Calculated properties

Al2InP2As [P3m1, #156], +1.12% shear, axes [1-100] and [11-20] / GGA-PBE (remark: doubtful) / electron effective mass: 0.36 m0
rh-In2O3 / optB88-vdW (remark: doubtful: it includes the strain energy of another functional's geometry) / ΔHf: -1.79 eV per atom; vs experiment: formation enthalpy -925.92 kJ/mol (α, 298 K)